N5Y4Zr (I4/m) was studied in r²SCAN, where its shear modulus equals 139 GPa and its Young modulus equals 334 GPa.

FeMn6N2Zn (P4/mmm) was studied in r²SCAN, where its shear modulus equals 85 GPa and its Young modulus equals 207 GPa.

CuFeO6Pb2Sr2 (Pnc2) was studied in r²SCAN+U, where its shear modulus equals 35 GPa and its Young modulus equals 92 GPa.

Within r²SCAN, Zr3S4 (Cmmm) is found to have a shear modulus of 51 GPa and a Young modulus of 131 GPa.

CoF6NiRb (Imma) was studied in r²SCAN+U, where its shear modulus equals 30 GPa and its Young modulus equals 77 GPa.

Within r²SCAN+U+rVV10, Rb6Li2MnW6O24·12H2O (R-3m) is found to have a shear modulus of 9 GPa and a Young modulus of 24 GPa.

Within r²SCAN, B12BeC2 (R-3m) (no spin) is found to have a shear modulus of 167 GPa and a Young modulus of 402 GPa.

lead aluminate (Ama2) was studied in r²SCAN, where its shear modulus equals 41 GPa and its Young modulus equals 105 GPa.

Within r²SCAN, MgCdGe2P4 (I-4) is found to have a shear modulus of 37 GPa and a Young modulus of 95 GPa.

BaMgO6SrTe (F-43m) was studied in r²SCAN, where its shear modulus equals 86 GPa and its Young modulus equals 212 GPa.

Within r²SCAN, As2F2GaLiSr2 (P-4m2) is found to have a shear modulus of 37 GPa and a Young modulus of 91 GPa.

Bi2O5 (C2/c) was studied in r²SCAN, where its shear modulus equals 49 GPa and its Young modulus equals 126 GPa.

Within r²SCAN+rVV10, GaNaSe4Zn2 (I-42m) is found to have a shear modulus of 17 GPa and a Young modulus of 46 GPa.

defect chalcopyrite cadmium selenogallate (I-4) was studied in r²SCAN, where its shear modulus equals 21 GPa and its Young modulus equals 53 GPa.

Within r²SCAN, K2O7SrTa2 (I4/mmm) is found to have a shear modulus of 61 GPa and a Young modulus of 155 GPa.

La4Ru (I4_1/amd) was studied in r²SCAN, where its shear modulus equals 16 GPa and its Young modulus equals 40 GPa.

Within r²SCAN+rVV10, La3SiTe2 (Fddd) is found to have a shear modulus of 33 GPa and a Young modulus of 84 GPa.

GaN2Y3 (P6_3/mmc) was studied in r²SCAN, where its shear modulus equals 74 GPa and its Young modulus equals 182 GPa.

FeO3Ra (P4/mbm) was studied in r²SCAN, where its shear modulus equals 71.2 GPa and its Young modulus equals 174 GPa.

Within r²SCAN, AlFe4Ge (C2/m) is found to have a shear modulus of 71 GPa and a Young modulus of 184 GPa.

Within r²SCAN, GaGeHf (Cmcm) is found to have a shear modulus of 75.6 GPa and a Young modulus of 187 GPa.

silicon monophosphide (R3m) was studied in r²SCAN, where its shear modulus equals 24 GPa and its Young modulus equals 58 GPa.

AsHo4S3 (Pm-3m) was studied in r²SCAN, where its shear modulus equals 58 GPa and its Young modulus equals 147 GPa.

B2H4Li2O8 (P2_1/c) was studied in r²SCAN+rVV10, where its shear modulus equals 25 GPa and its Young modulus equals 63 GPa.

Th3Al2C2 (I4/mmm) was studied in r²SCAN, where its shear modulus equals 65 GPa and its Young modulus equals 161 GPa.

Within r²SCAN+U, alpha-divanadium pentoxide is found to have a shear modulus of 34.7 GPa and a Young modulus of 88 GPa.

Within r²SCAN, MgSiZn (P6_3/mmc) is found to have a shear modulus of 32.2 GPa and a Young modulus of 83 GPa.

Within r²SCAN, Bi2BrLaO4 (P2_1/c) is found to have a shear modulus of 28 GPa and a Young modulus of 72 GPa.

Within r²SCAN, O4RuTi (Cmmm) is found to have a shear modulus of 110 GPa and a Young modulus of 288 GPa.

FGaO (P4_12_12) was studied in r²SCAN, where its shear modulus equals 31 GPa and its Young modulus equals 85 GPa.

Se6Sn5 (C2/m) was studied in r²SCAN, where its shear modulus equals 20 GPa and its Young modulus equals 52 GPa.

Within r²SCAN+rVV10, CdGaAlS4 (I-4) is found to have a shear modulus of 24 GPa and a Young modulus of 60 GPa.